| compound | case | functional | remark | result |
|---|---|---|---|---|
| dissociation HCHO* → CH2* + O* on the Mo(110) surface precovered with 1.1 toluene molecules per nm² | 1.75 nm² cell | harmonic transition-state theory on RPBE//rev-vdW-DF2 | - | log10(kf/s⁻¹) at 200 °C 9.2; log10(kf/s⁻¹) at 300 °C 9.9; log10(kf/s⁻¹) at 400 °C 10.4; log10 of the reverse rate constant in s⁻¹ at 300 °C, per site at unit coverages -3.9 |
| β-ZrF4(-111) surface | reaction Zr(C2H5)3* + F* + Zn(C2H5)2(g) → Zr(C2H5)4* + ZnF(C2H5)(g) at a top Zr atom (originally bonded to 6 F), 1.80 nm² cell | ωB97M-V//r2SCAN+rVV10 | not checked against measurements | reaction energy of the ligand's uptake 1.58 eV |